DFT results

ensemble Monte Carlo (on r²SCAN's valleys corrected by HSE06) gives Sr3GaN3 in P63/m a mean electron velocity over the first 50 nm of travel (E = 300 kV/cm) of 2.86 10⁷ cm/s and an electron vd (300 kV/cm) of 1.35 10⁷ cm/s.
ensemble Monte Carlo (on r²SCAN's valleys corrected by HSE06, with an input set by hand) gives delafossite CuGaO₂ (bands: hse06, direction: fastest, kelvin: 300, field: 300, length: 50, screening: 0.161) (remark: with an input chosen by hand, with imaginary phonons left out) a mean electron velocity over the first 50 nm of travel (E = 300 kV/cm) of 1.49 10⁷ cm/s and a longitudinal electron mobility (∥ E, Monte Carlo) of 180 cm²/Vs.
ensemble Monte Carlo (on r²SCAN's valleys corrected by HSE06) gives Mg2ZnO3 in Cmc21 a mean electron velocity over the first 50 nm of travel (E = 300 kV/cm) of 1.74 10⁷ cm/s and an electron vd (300 kV/cm) of 1.81 10⁷ cm/s.
ensemble Monte Carlo (on r²SCAN's valleys corrected by HSE06) gives inverse spinel Mg₂SnO₄ in Imma, no. 74 a mean electron velocity over the first 50 nm of travel (E = 300 kV/cm) of 1.77 10⁷ cm/s and an electron vd (300 kV/cm) of 1.83 10⁷ cm/s.